DFT results

Meep, on r2SCAN+rVV10 with the gap of HSE06 gives rhombohedral Rh2Si3Se3 (R-3, no. 148) a wire grid polariser extinction ratio (ER) at 365 nm of 47.5 dB and a wire grid polariser transmission at 365 nm of 53 %.
Meep, on r2SCAN gives cubic TiRe2Al (Fm-3m, no. 225) a wire grid polariser extinction ratio (ER) at 365 nm of 53.3 dB and a wire grid polariser transmission at 365 nm of 55 %.
Meep, on r2SCAN with the gap of HSE06 predicts that cubic Sr2AuSb (Fm-3m, no. 225) has a wire grid polariser extinction ratio (ER) at 365 nm of 20.0 dB and a wire grid polariser transmission at 365 nm of 64 %.
Meep, on r2SCAN+U predicts that tetragonal Nb2VO3 (P4/mmm, no. 123) has a wire grid polariser extinction ratio (ER) at 365 nm of 20.8 dB and a wire grid polariser transmission at 365 nm of 64 %.
Meep, on r2SCAN+rVV10 gives Sc2SiSe (I41/amd) a wire grid polariser extinction ratio (ER) at 365 nm of 23.6 dB and a wire grid polariser transmission at 365 nm of 65 %.
Meep, on r2SCAN+U with the gap of HSE06 gives triclinic Rh4NbV3O16 (P1, no. 1) a wire grid polariser extinction ratio (ER) at 365 nm of 21.4 dB and a wire grid polariser transmission at 365 nm of 68 %.
Meep, on r2SCAN+U gives TiNb2O3 (P4/mmm) a wire grid polariser extinction ratio (ER) at 365 nm of 21.3 dB and a wire grid polariser transmission at 365 nm of 64 %.
Meep, on r2SCAN with the gap of HSE06 gives cubic TiFeIrAl (F-43m, no. 216) a wire grid polariser extinction ratio (ER) at 365 nm of 52.9 dB and a wire grid polariser transmission at 365 nm of 49 %.
Meep, on r2SCAN+rVV10 with the gap of HSE06 predicts that orthorhombic RhSiSe (Pbca, no. 61) has a wire grid polariser extinction ratio (ER) at 365 nm of 35.5 dB and a wire grid polariser transmission at 365 nm of 57 %.
Meep, on r2SCAN predicts that cubic Sc3MgRu4 (Im-3m, no. 229) has a wire grid polariser extinction ratio (ER) at 365 nm of 38.4 dB and a wire grid polariser transmission at 365 nm of 63 %.
Meep, on r2SCAN+U with the gap of HSE06 predicts that SrV2O5 (Pmmn) has a wire grid polariser extinction ratio (ER) at 365 nm of 0.6 dB and a wire grid polariser transmission at 365 nm of 95 %.